{"formula": "(110)-oriented BaGa2B2O7 surface", "sg": "Cmcm, orthorhombic", "xc": "band alignment in G0W0 (on r2SCAN's bands)", "ionisation energy by G0W0 at the most stable face [eV]": 8.58, "electron affinity by G0W0 at the most stable face [eV]": 1.41}
{"formula": "(110)-oriented CsGaS3 surface", "sg": "P2_1/c, monoclinic", "xc": "band alignment in G0W0 (on r2SCAN's bands)", "remark": "about 0.7 eV more on a face of like energy", "ionisation energy by G0W0 at the most stable face [eV]": 5.95, "electron affinity by G0W0 [eV]": 1.33}
{"formula": "(001)-oriented AsSe2 surface", "sg": "C2, monoclinic", "xc": "band alignment in G0W0 (on r2SCAN's bands)", "ionisation energy by G0W0 at the most stable face [eV]": 5.94, "electron affinity by G0W0 [eV]": 3.98}
{"formula": "(001)-oriented CaTb2Se4 surface", "sg": "Pnma, orthorhombic", "xc": "band alignment in G0W0 (on r2SCAN's bands)", "remark": "4f levels left out", "ionisation energy by G0W0 at the most stable face [eV]": 6.54, "electron affinity by G0W0 [eV]": 3.97}